First-principles data

r2SCAN meta-GGA run on intermetallic CaPdPt2 [R-3m] finished: shear modulus of elasticity = 60.8 GPa, Young modulus = 161 GPa, Poisson's ratio σ = 0.32, density ρ = 12.2 g/cm³, bulk modulus −V(∂P/∂V) = 150 GPa, A^U = 0.35
r2SCAN meta-GGA run on scandium zirconium nitride (Sc3Zr2N4) [C2/m] finished: shear modulus of elasticity = 126 GPa, Young modulus = 307 GPa, Poisson's ratio σ = 0.22, density ρ = 5.27 g/cm³, bulk modulus −V(∂P/∂V) = 183 GPa, A^U = 0.12
r2SCAN meta-GGA run on Pb2CuB2O6 [P2_1/c] finished: shear modulus of elasticity = 27.1 GPa, Young modulus = 70.6 GPa, Poisson's ratio σ = 0.30, density ρ = 7.09 g/cm³, bulk modulus −V(∂P/∂V) = 56.9 GPa, A^U = 0.53 [observed: density 7.172 g/cm³ (X-ray density)]
r2SCAN meta-GGA run on Mg8Co [I4/mmm] finished: shear modulus of elasticity = 22.6 GPa, Young modulus = 57.4 GPa, Poisson's ratio σ = 0.27, density ρ = 2.28 g/cm³, bulk modulus −V(∂P/∂V) = 41.6 GPa, A^U = 8.4
r2SCAN+rVV10 run on C8H7O9Tb [P-1] finished: shear modulus of elasticity = 23.3 GPa, Young modulus = 58.8 GPa, Poisson's ratio σ = 0.26, density ρ = 2.93 g/cm³, bulk modulus −V(∂P/∂V) = 39.6 GPa, A^U = 1.3
r2SCAN meta-GGA run on Ti6IrBi [Pm-3] finished: shear modulus of elasticity = 53.8 GPa, Young modulus = 143 GPa, Poisson's ratio σ = 0.33, density ρ = 8.44 g/cm³, bulk modulus −V(∂P/∂V) = 139 GPa, A^U = 0.33
r2SCAN meta-GGA run on intermetallic Zr2RhAu [Amm2] finished: shear modulus of elasticity = 44.5 GPa, Young modulus = 122 GPa, Poisson's ratio σ = 0.37, density ρ = 10.4 g/cm³, bulk modulus −V(∂P/∂V) = 152 GPa, A^U = 2.2
r2SCAN meta-GGA run on ErIrGe [Pnma] finished: shear modulus of elasticity = 73.6 GPa, Young modulus = 190 GPa, Poisson's ratio σ = 0.29, density ρ = 13.1 g/cm³, bulk modulus −V(∂P/∂V) = 151 GPa, A^U = 0.30
r2SCAN+rVV10 run on magnesium manganese selenide (Mg3MnSe4) [Pmn2_1] finished: shear modulus of elasticity = 15.8 GPa, Young modulus = 43.1 GPa, Poisson's ratio σ = 0.36, density ρ = 3.57 g/cm³, bulk modulus −V(∂P/∂V) = 52.0 GPa, A^U = 0.08
r2SCAN meta-GGA run on intermetallic CrPd2Pt [P4/mmm] finished: shear modulus of elasticity = 68.9 GPa, Young modulus = 184 GPa, Poisson's ratio σ = 0.34, density ρ = 12.9 g/cm³, bulk modulus −V(∂P/∂V) = 188 GPa, A^U = 0.70
r2SCAN meta-GGA run on intermetallic Ba8Pd3Pt2 [C2/m] finished: shear modulus of elasticity = 8.8 GPa, Young modulus = 22.8 GPa, Poisson's ratio σ = 0.30, density ρ = 5.51 g/cm³, bulk modulus −V(∂P/∂V) = 18.8 GPa, A^U = 0.25
r2SCAN+U run on Co2Ba2ClF7 [P2_1/m] finished: shear modulus of elasticity = 28.2 GPa, Young modulus = 73.8 GPa, Poisson's ratio σ = 0.31, density ρ = 4.89 g/cm³, bulk modulus −V(∂P/∂V) = 63.2 GPa, A^U = 0.45
r2SCAN meta-GGA run on yttrium gallium telluride (Y10Ga3Te3) [P-62m] finished: shear modulus of elasticity = 40.3 GPa, Young modulus = 100 GPa, Poisson's ratio σ = 0.24, density ρ = 5.75 g/cm³, bulk modulus −V(∂P/∂V) = 64.6 GPa, A^U = 0.06
r2SCAN+U run on Sc2VO5 [C2] finished: shear modulus of elasticity = 78.5 GPa, Young modulus = 206 GPa, Poisson's ratio σ = 0.31, density ρ = 4.16 g/cm³, bulk modulus −V(∂P/∂V) = 183 GPa, A^U = 0.42
r2SCAN meta-GGA run on Ru5GeSi4 [P4/mmm] finished: shear modulus of elasticity = 110 GPa, Young modulus = 291 GPa, Poisson's ratio σ = 0.32, density ρ = 9.09 g/cm³, bulk modulus −V(∂P/∂V) = 271 GPa, A^U = 0.82
r2SCAN+rVV10 run on GeSbSe [Pnna] finished: shear modulus of elasticity = 12.0 GPa, Young modulus = 30.9 GPa, Poisson's ratio σ = 0.29, density ρ = 5.10 g/cm³, bulk modulus −V(∂P/∂V) = 20.0 GPa, A^U = 3.0